Computed values

- KBaBi (Pnma): HSE06 hybrid DFT calculated smallest direct gap 0.83 eV, density ρ 4.94 g cm⁻³, energy above the convex hull of competing phases 36 meV/atom
- Zn2PF (P2_1, no. 4): HSE06 hybrid DFT calculated smallest direct gap 2.44 eV
- NaNbTeS (R3m, no. 160): r2SCAN meta-GGA calculated smallest direct gap 1.23 eV
- LiNpO4 (R-3m, no. 166): HSE06 hybrid DFT calculated smallest direct gap 2.85 eV
- CsInSiF6 (P3m1, no. 156): HSE06 hybrid DFT calculated smallest direct gap 5.81 eV
- K22Si10O21 (P1, no. 1): HSE06 hybrid DFT calculated smallest direct gap 2.23 eV
- Na3MoO3F3 (R3, no. 146): HSE06 hybrid DFT calculated smallest direct gap 5.75 eV
- hafnium(IV) sulfide (R-3m, no. 166): HSE06 hybrid DFT calculated smallest direct gap 2.98 eV
- LiBiS2 (I4_1/amd, no. 141): HSE06 hybrid DFT calculated smallest direct gap 1.19 eV
- Li3InO3 (P-31m, no. 162): HSE06 hybrid DFT calculated smallest direct gap 4.79 eV
- SrLa2Ta2N6 (I4/mmm, no. 139): HSE06 hybrid DFT calculated smallest direct gap 0.87 eV
- CuAlSbI (Pmm2, no. 25): HSE06 hybrid DFT calculated smallest direct gap 0.17 eV, density ρ 4.73 g cm⁻³, energy above the convex hull of competing phases 250 meV/atom